Computed values

the reaction AlH(CH3)2* → Al(CH3)2* + H* on Al-terminated Al3Ti(110) by harmonic transition-state theory on rev-vdW-DF2 (remark: this method missed its lab check on barriers) => 200 °C forward rate constant, log10(k/s⁻¹) 9.9, 300 °C forward rate constant, log10(k/s⁻¹) 10.6, 400 °C forward rate constant, log10(k/s⁻¹) 11.1, 300 °C reverse rate constant per site at unit coverages, log10(k/s⁻¹) 10.0, log10 of the reaction probability per gas-surface collision at 300 °C 0.0
surface dissociation step N₂H₄(ad) → 2 NH₂(ad) on rhodium(111) by harmonic transition-state theory on r2SCAN+rVV10//rev-vdW-DF2 (remark: the same calculation in rev-vdW-DF2 missed its lab check on barriers; the slab's lower magnetic state isn't used) => 200 °C forward rate constant, log10(k/s⁻¹) 8.8, 300 °C forward rate constant, log10(k/s⁻¹) 9.5, 400 °C forward rate constant, log10(k/s⁻¹) 10.1, 300 °C reverse rate constant per site at unit coverages, log10(k/s⁻¹) -3.4, log10 of the reaction probability per gas-surface collision at 300 °C 0.0
SiH₂F* → SiHF* + H* on the Si-terminated tetragonal MoSi₂(112) surface by harmonic transition-state theory on rev-vdW-DF2 (remark: this method missed its lab check on barriers; the path may rise further; only an estimate, as no saddle converged) => 200 °C forward rate constant, log10(k/s⁻¹) 7.0, 300 °C forward rate constant, log10(k/s⁻¹) 7.9, 400 °C forward rate constant, log10(k/s⁻¹) 8.5, 300 °C reverse rate constant per site at unit coverages, log10(k/s⁻¹) 5.6
reaction Mo(cyclo[CCHCHCHCH])(Cp)* → Mo(Cp)* + cyclo[CCHCHCHCH]* on Mo(111) by harmonic transition-state theory on optB88-vdW//rev-vdW-DF2 (remark: the same calculation in rev-vdW-DF2 missed its lab check on barriers) => 200 °C forward rate constant, log10(k/s⁻¹) 5.6, 300 °C forward rate constant, log10(k/s⁻¹) 7.0, 400 °C forward rate constant, log10(k/s⁻¹) 7.9, 300 °C reverse rate constant per site at unit coverages, log10(k/s⁻¹) 1.7